DFT results

With TASK, we obtain for Ga2Al2NP3 (space group P3m1) a hole mass (harmonic mean over directions) of 0.361 m_e.